Simulation summary

methyl-terminated amorphous SiO₂ with residual OH (2.8 Si-CH₃ and 1.4 OH per nm²), a model of SiOCH, bis(ethylcyclopentadienyl)ruthenium adsorbed on a full inhibitor layer of octylphosphonic acid (bound by OctPO3H2 + OH* → PC8H18O3* + H2O; 0.7 per nm²), supercell area of 1.45 nm² by HSE06-D3(BJ)//r2SCAN+rVV10 (remark: not checked against measurements; one patch of a glass that a learned potential made; the slab may have a lower form) -> adsorption energy of the intact molecule, negative when bound -1.01 eV